{"compound": "additional titanium atom in the amorphous Ru₅₀Zr₅₀ matrix", "system": "largest interstitial voids as initial sites, relaxed, arithmetic mean over sites", "method": "DFT (r2SCAN)", "remark": "a learned potential made the glass", "atoms-in-molecules (AIM) charge on Ti in its relaxed site [e]": 1.03, "volume of the Bader basin of Ti at its resting site [Å3]": 12.0, "local magnetic moment of Ti in the relaxed position [μB]": 0, "separation of the titanium atom from its closest neighbor in the relaxed state [Å]": 2.42}
{"compound": "tetragonal SrTiO3", "space_group": "I4/mcm", "system": "Tc on Ti's site, charge +3, atom: Ti with 6 O at 1.93 to 2.00 Å, 5.5 Å from the defect", "method": "DFT (r2SCAN)", "ground-state Bader charge of Ti [e]": 2.31, "Δq_Bader(Ti) relative to the pristine bulk [e]": 0.02}
{"compound": "ordered Hf₀.₅Zr₀.₅O₂", "space_group": "Pc", "system": "C on the O site neighboring Ti on the Hf site, polar orthorhombic phase, Hf and Zr in alternate (001) planes, charge -2, on the O site with 2 Hf at 2.12 to 2.24 Å and 2 Zr at 2.15 to 2.26 Å, atom: Ti with 1 C at 1.88 Å and 6 O at 2.03 to 2.40 Å, part of the defect", "method": "DFT (r2SCAN)", "ground-state Bader charge of Ti [e]": 2.09}
{"compound": "chlorinated rutile TiO2(110), with 2.6 terminal Cl and 2.6 bridging Cl per nm²", "system": "surface Ti atom (bonded to 5 O, and to O of the adsorbate; 2.6 Å below the adsorbate-free surface's top heavy atom) beside intact adsorbed MeOH, coverage = 0.87/nm2", "method": "r2SCAN on r2SCAN+rVV10 geometries", "Bader charge on Ti in the ground state [e]": 2.34}
{"compound": "2H-MoS2", "space_group": "P63/mmc", "system": "O on S's site next to Ti on Mo's site, 2H polytype, at the measured lattice, charge -2, atom: Ti with 1 O at 2.02 Å and 5 S at 2.41 to 2.42 Å, part of the defect", "method": "DFT (r2SCAN)", "ground-state Bader charge of Ti [e]": 1.68}
{"compound": "NbAl₃", "space_group": "I4/mmm", "system": "vacancy-mediated migration of Ti, Al-site substitutional–vacancy pair, vacancy also on the Al site", "method": "DFT (r2SCAN)", "Bader charge on Ti in the most stable configuration [e]": 0.96, "μ(Ti) in the lowest-energy state [μB]": 0, "ground-state relaxation volume [Å3]": 0.6, "minimum Ti-Nb distance in the ground state [Å]": 2.73, "minimum Ti-Al distance in the ground state [Å]": 2.82}
{"compound": "Si0.5Ge0.5(100)-(2×1), with one H on each dimer atom", "system": "Ti atom (in Cl3Ti; bonded to 3 Cl, and to Si of the surface) of the adsorbed product of the step Si-H* + TiCl4 → Si-TiCl3* + HCl, coverage 0.82 per nm²", "method": "r2SCAN on r2SCAN+rVV10 geometries", "remark": "one random arrangement of the alloy; the product may have lower forms; less sure, as electrons probably drifted into a level that the hole pulls down", "Bader charge on core-ionised Ti, counting the hole's positive charge [e]": 1.42, "number of electrons gained by the adsorbate on core-hole formation from Bader analysis, which overestimates the charge transfer": 0.86}
{"compound": "hexagonal La₂O₃(0001) hydroxylated to 10.0 OH groups/nm²", "system": "Ti atom (in C4H12N2Ti; bonded to 2 N, and to 2 O of the surface) of the adsorbed product of the step O-H* + O-Ti(NMe2)3* → (O)2Ti(NMe2)2* + HNMe2 (earlier: Ti(NMe2)4 binds at O-H and loses NMe2 as HNMe2), coverage = 0.83/nm2", "method": "r2SCAN on r2SCAN+rVV10 geometries", "remark": "one of several forms of this termination; the surface is metastable, as it has a lower form; the product may have lower forms", "Bader charge on Ti in the ground state [e]": 2.08}
{"compound": "pristine C54 TiSi₂(001)", "system": "surface Ti atom (bonded to 8 Si, and to Cl of the adsorbate; 0.1 Å above the adsorbate-free surface's top heavy atom; one of 3 alike) beside reacted GaCl3 (split into Ga (on Si) and 3 × Cl (on Ti)), coverage = 0.64/nm2", "method": "r2SCAN on r2SCAN+rVV10 geometries", "remark": "the thin slab distorts; the surface is metastable, as it has a lower form; other products may be lower", "Bader charge on Ti in the ground state [e]": 1.38, "Bader charge on core-ionised Ti, counting the hole's positive charge [e]": 0.97}
{"compound": "Nb₄N₃", "space_group": "I4/mmm", "system": "Ti interstitial defect", "method": "DFT (r2SCAN)", "q_Bader(Ti) [e]": 0.87, "Ti magnetic moment [μB]": 0, "Ω_rel [Å3]": 15.9, "closest Ti-N contact [Å]": 2.18, "closest Ti-Nb contact [Å]": 2.29}
{"compound": "W", "space_group": "Pm-3n", "system": "Ti migration by the vacancy mechanism, on W's site, paired with a vacancy of W", "method": "DFT (r2SCAN)", "Bader charge on Ti at the saddle point [e]": 1.20, "Ti magnetic moment at the saddle point [μB]": 0, "saddle-point relaxation volume [Å3]": -6.3, "shortest Ti–W separation in the transition-state geometry [Å]": 2.51}